rhombohedral Hg2In2S [R-3m, no. 166]
functional: r2SCAN meta-GGA
magnetic moment: 0.00 μB/atom

tetragonal Ba2HfTiO6 [P4mm, no. 99], gap: HSE06, wavelength: 532, pitch: 239, height: 266
functional: Meep, on r2SCAN with the gap of HSE06
efficiency of a flat lens's zone at 532 nm: 35 %

skutterudite Sn3Ir2Se3 [R-3]
functional: r2SCAN meta-GGA
shear modulus: 61 GPa
Young's modulus: 153 GPa

tetragonal NaZn2InTe4 [I-42m, no. 121]
functional: derived from AMSET without the carriers' screening of phonons (r2SCAN's bands fitted to HSE06's, with spin-orbit coupling), and from the phonons' Boltzmann equation (r2SCAN+rVV10)
peak figure of merit with holes at 600 K for the lattice scaled from 300 K: 0.578